First-principles data

| Crystal | Symmetry | System | Theory | Result |
|---|---|---|---|---|
| Ba₂MgPtO₆ | Fm-3m | V_Ba⁰ center, 30-atom cell, from the pure elements | PBEsol | formation energy 8.66 eV |
| Y₃Pt₂AgIn₃ | P-62m | - | LDA | density of states within about 0.2 eV of the Fermi level 0.536 states/eV per atom |